DFT results

monoclinic Sc4Zr2Nb4GeC8 [P2/m, #10] by r²SCAN → ΔHf -0.78 eV atom⁻¹
tetragonal Zn4PtO5 [P4_2/mmc, #131] by r²SCAN → ΔHf -1.37 eV atom⁻¹